First-principles data

| Compound | Symmetry | System | Functional | Work function [eV] |
|---|---|---|---|---|
| Ca5ZnPb3 | P63/mcm | (11-20) surface, 9.4 Å film | vdW-DF3-opt1 | 3.55 |
| Sn3Sb2As | No. 139 | (100)-oriented surface, 8.5-Å-thick slab | r2SCAN | 4.89 |
| TiVCrMn | No. 99 | (110)-oriented surface, 10.2-Å-thick slab | HSE06 | 4.69 |
| TaW2Mo8 | C2/m | (110) surface, 12.4 Å film | r2SCAN+SOC | 4.02 |
| MgLa3Al2 | No. 123 | (110)-oriented surface, 5.3-Å-thick slab | PBEsol | 2.67 |
| Zr2WTiTe8 | No. 12 | ultrathin sheet, 2-layer | LDA | 5.04 |
| Pd4AuIn | No. 12 | (100)-oriented surface, 4.2-Å-thick slab | HSE06 | 4.22 |
| ScZr2Au6 | No. 12 | (100)-oriented surface, 8.6-Å-thick slab | SG4 | 3.69 |